We ran MACE-MPA-0 (machine-learned potential) on IrRh2Co9 [P-62m, no. 189] (+0.75% biaxial strain in the (0001) plane) and found that its strain energy is 1.958 meV per atom and its mean in-plane normal stress in the tension-positive convention is 3.405 GPa.
We ran MACE-MPA-0 (machine-learned potential) on CuFe [P-6m2, no. 187] (-1% biaxial strain in the (10-10) plane) and found that its strain energy is 1.442 meV per atom and its mean in-plane normal stress in the tension-positive convention is -1.983 GPa.
When PbAl2ZrO6 [Imm2, no. 44] (-4.5% biaxial strain in the (010) plane, other dimensions held) is calculated with DFT-PBEsol, the strain energy is 67.40 meV per atom and the mean in-plane normal stress in the tension-positive convention is -25.44 GPa.
We ran DFT-PBEsol on ordered Si0.5Ge0.5 [P3m1, no. 156] (+0.75% biaxial strain in the (0001) plane) and found that its strain energy is 1.448 meV per atom and its mean in-plane normal stress in the tension-positive convention is 1.424 GPa.
When MgZn5O6 [Cm, no. 8] (+1.2% uniaxial strain along [001]) is calculated with MACE-MPA-0 (machine-learned potential), the strain energy is 0.569 meV per atom and the uniaxial stress (+ tensile, − compressive) is 1.236 GPa.
When YGaAlN3 [Cm, no. 8] (+1.5% uniaxial strain along [001]) is calculated with DFT-PBE, the strain energy is 1.520 meV per atom and the uniaxial stress (+ tensile, − compressive) is 2.662 GPa.
When hcp magnesium (-2.4% biaxial strain in the (11-20) plane) is calculated with PET-OMAD-S (machine-learned potential), the strain energy is 5.776 meV per atom and the mean in-plane normal stress in the tension-positive convention is -1.708 GPa.
We ran SevenNet-l3i5 (machine-learned potential) on ditantalum nitride [P-3m1, no. 164] (-2.4% uniaxial strain along [0001]) and found that its strain energy is 6.372 meV per atom and its uniaxial stress (+ tensile, − compressive) is -6.301 GPa.
When FeSbAs [Pmn2_1, no. 31] (+1% biaxial strain in the (001) plane) is calculated with PET-OMAD-S (machine-learned potential), the strain energy is 2.902 meV per atom and the mean in-plane normal stress in the tension-positive convention is 2.677 GPa.
When GST124 [R-3m, no. 166] (+0.5% biaxial strain in the (10-10) plane) is calculated with DFT-PBE, the strain energy is 0.252 meV per atom and the mean in-plane normal stress in the tension-positive convention is 0.323 GPa.
When InSbNi2O6 [R3] (-3% biaxial strain in the (0001) plane) is calculated with PET-OMat-S+D3(BJ) (machine-learned potential), the strain energy is 20.07 meV per atom and the mean in-plane normal stress in the tension-positive convention is -9.747 GPa.
We ran SevenNet-0 (machine-learned potential) on Tb3Al [Pm-3m, no. 221] (-1% uniaxial strain along [111]) and found that its strain energy is 0.307 meV per atom and its uniaxial stress (+ tensile, − compressive) is -0.365 GPa.
We ran DFT-PBEsol on Ge3Sn [P-3m1] (+0.8% biaxial strain in the (0001) plane) and found that its strain energy is 1.267 meV per atom and its mean in-plane normal stress in the tension-positive convention is 1.067 GPa.
When nitratine (sodium nitrate) (+1.5% biaxial strain in the (0001) plane) is calculated with DFT-PBEsol, the strain energy is 0.796 meV per atom and the mean in-plane normal stress in the tension-positive convention is 0.925 GPa.
When TiCo6Ge3Si3 [P3m1, no. 156] (-2% biaxial strain in the (0001) plane) is calculated with CHGNet 0.3.0 (machine-learned potential), the strain energy is 6.760 meV per atom and the mean in-plane normal stress in the tension-positive convention is -4.490 GPa.
When wurtzite lithium chloride (-2.4% biaxial strain in the (0001) plane) is calculated with SCAN, the strain energy is 3.782 meV per atom and the mean in-plane normal stress in the tension-positive convention is -1.109 GPa.
We ran DFT-PBEsol on MgCdTe2 [P3m1] (+1.5% biaxial strain in the (0001) plane) and found that its strain energy is 2.924 meV per atom, its mean in-plane normal stress in the tension-positive convention is 0.966 GPa and its hole conductivity effective mass (directional harmonic mean) is 0.262 mₑ.
When tetragonal perovskite barium titanate (+2% uniaxial strain along [100], other dimensions held) is calculated with SevenNet-l3i5 (machine-learned potential), the strain energy is 3.984 meV per atom and the uniaxial stress (+ tensile, − compressive) is 4.604 GPa.
When cadmium diarsenide [I4_122, no. 98] (+2% biaxial strain in the (001) plane) is calculated with PET-OMAD-S (machine-learned potential), the strain energy is 3.104 meV per atom and the mean in-plane normal stress in the tension-positive convention is 0.995 GPa.
We ran DFT-PBEsol on paraelectric lithium tantalate (+1.5% biaxial strain in the (0001) plane) and found that its strain energy is 3.709 meV per atom and its mean in-plane normal stress in the tension-positive convention is 3.989 GPa.
We ran EAM (force field) on Ti2CoCu [P4/mmm, no. 123] (-0.5% biaxial strain in the (100) plane) and found that its strain energy is 0.077 meV per atom and its mean in-plane normal stress in the tension-positive convention is -0.151 GPa.
When Ag3Cu2NiSn2 [Pmm2, no. 25] (-1.5% biaxial strain in the (010) plane, other dimensions held) is calculated with DFT-PBEsol (remark: doubtful), the strain energy is 6.564 meV per atom.
When K3TaO8 [I-42m, no. 121] (-0.75% biaxial strain in the (001) plane) is calculated with DFT-PBEsol, the strain energy is 0.536 meV per atom and the mean in-plane normal stress in the tension-positive convention is -0.782 GPa.
We ran PET-MAD-S 1.6+D3(BJ) (machine-learned potential) on an ultrathin sheet of CdPSe3 (+4% biaxial strain in its plane) and found that its strain energy is 23.50 meV per atom and its average in-plane stress σ_2D (+ tensile, − compressive) is 2.374 N/m.
When WO3 [Pm-3m] (+0.5% biaxial strain in the (001) plane) is calculated with DFT-r2SCAN, the strain energy is 1.318 meV per atom and the mean in-plane normal stress in the tension-positive convention is 3.428 GPa.
We ran MACE-MPA-0 (machine-learned potential) on LiMn2O3 [C2/c] (+3% biaxial strain in the (100) plane, other dimensions held) (remark: not the ground state) and found that its strain energy is 17.03 meV per atom and its mean in-plane normal stress in the tension-positive convention is 8.133 GPa.
When ordered SrHf0.5Ti0.5O3 [I4/m, no. 87] (+3% biaxial strain in the (001) plane) is calculated with DFT-PBEsol, the strain energy is 20.68 meV per atom and the mean in-plane normal stress in the tension-positive convention is 8.698 GPa.
When wurtzite gallium arsenide (+4.5% shear strain between [11-20] and [1-100]) is calculated with rSCAN, the strain energy is 6.885 meV per atom and the shearing stress is 2.135 GPa.
We ran CHGNet 0.3.0 (machine-learned potential) on AgPd2FeO4 [C2/m, no. 12] (-3% biaxial strain in the (001) plane, other dimensions held) and found that its strain energy is 21.02 meV per atom and its mean in-plane normal stress in the tension-positive convention is -8.435 GPa.
When RuPdGe2 [Pmn21] (+1.5% biaxial strain in the (100) plane, other dimensions held) is calculated with RPBE, the strain energy is 7.870 meV per atom and the mean in-plane normal stress in the tension-positive convention is 5.163 GPa.
When Si3C [R3m, no. 160] (-3% uniaxial strain along [0001], other dimensions held) is calculated with DFT-PBE (remark: doubtful), the strain energy is 13.42 meV per atom.
When SnGeSi4N8 [Pm] (-1.5% uniaxial strain along [001]) is calculated with GFN1-xTB (tight binding), the strain energy is 1.502 meV per atom and the uniaxial stress (+ tensile, − compressive) is -2.719 GPa.